Calculated properties

According to r2SCAN+rVV10, the band of the symmetric C-H stretch of CH2 bonded to C and O (mixed with the symmetric C-H stretch of CH3 bonded to C; one mode per cell) at the reacting site after the step O-H* + SiMe3(OEt) → O-SiMe2(OEt)* + CH4 on amorphous SiO2 with 4.1 OH per nm² (1.5 nm² cell) (remark: not checked against measurements; one small patch, and a learned potential made the glass; the product may have lower forms) has a per-cell infrared absorption intensity for light polarized normal to the surface of 0.4 km/mol.